Simulation summary

CoAgCu2 (P4/mmm), at p = 2.5 GPa by LDA => density of states within about 0.2 eV of the Fermi level 0.874 states/eV per atom, spin polarisation near the Fermi level -68.63 %, largest spin moment on one atom 1.384 μB
cubic Laves phase CaIr2 by PBE => density of states within about 0.2 eV of the Fermi level 0.998 states/eV per atom, shear modulus (Hill average) 62.69 GPa, Young's modulus (Hill average) 167.2 GPa, elastic constant C11 229.9 GPa, elastic constant C12 136.0 GPa, elastic constant C44 76.06 GPa
Hf3ZrN2 (Amm2), at p = 15 GPa by PBEsol => density of states within about 0.2 eV of the Fermi level 0.424 states/eV per atom
Cu3Au-type Ni3Pt by AM05 => density of states within about 0.2 eV of the Fermi level 1.652 states/eV per atom, spin polarisation near the Fermi level -63.74 %, shear modulus (Hill average) 105.0 GPa, Young's modulus (Hill average) 274.5 GPa, elastic constant C11 321.7 GPa, elastic constant C12 194.5 GPa